{"compound": "Ir1 Sc2", "space_group": "#227", "system": "substitutional W on the Sc site (WSc) (6-fold site), sublattice concentration 1/16", "method": "LDA", "remark": "doubtful: it includes the strain energy of another functional's geometry", "substitution energy [eV]": 1.2}